Simulation summary

hexagonal CoTiSi (space group P-62m, No. 189) was studied in RPBE, where its V/N equals 13.3 Å³/atom.

Within HSE03, rhombohedral Cr2BiYO6 (space group R3, No. 146) is found to have a net magnetic moment μ of 0.60 μB/atom.

cubic NbKH3 (space group Pm-3m, No. 221) was studied in r²SCAN (remark: doubtful: it includes the strain energy of another functional's geometry), where its ΔH_f equals 0.19 eV atom⁻¹.

Within LAK, trigonal Ga2InBiO6 (space group P-3m1, No. 164) is found to have a hole effective mass (harmonic mean over directions) of 2.048 m0.

trigonal PbGe2 (space group P3m1, No. 156) was studied in r²SCAN, where its average DOS within approximately ±0.4 eV of the Fermi level equals 0.295 states/eV per atom.

Within TPSS, Ba2InSbSe5 (space group Cmc21) (+1.5% uniaxial strain along [001]) is found to have a theoretical E_g (direct) of 1.406 eV.

CsNiCl3-type cesium cadmium bromide was studied in PBEsol (remark: without LO-TO splitting), where its ω_max(Γ) equals 181 1/cm.

Within PBE, rhombohedral ordered In0.5Al0.5Sb (space group R3m, No. 160) (-3% strain along [0001], no Poisson relaxation) is found to have an E_strained − E_unstrained of 8.105 meV per atom and an axial stress under uniaxial loading (tensile positive) of -2.636 GPa.

phenacite-type germanium nitride (+2.4% uniaxial deformation along [0001]) was studied in PBE, where its electron effective mass m* equals 0.22 m0.

Within PBE, rhombohedral MnMg4O5 (space group R-3m, No. 166) (+1.6% uniaxial deformation along [0001]) is found to have a net magnetic moment μ of 0.50 μB/atom.

Within BLYP, L12 ZnPt3 (space group Pm-3m, No. 221) is found to have an avg. Fermi velocity v_F of 4.015 10⁵ m/s, a Voigt–Reuss–Hill shear modulus of 46.78 GPa, a Young's modulus E in the Hill approximation of 129.3 GPa, an elastic modulus C11 of 218.2 GPa, an elastic modulus C12 of 163.8 GPa and an elastic modulus C44 of 67.25 GPa.

Within PBEsol, orthorhombic Al4Ni2Ti3 (space group C222, No. 21) is found to have an average DOS within approximately ±0.2 eV of the Fermi level of 0.873 states/eV per atom.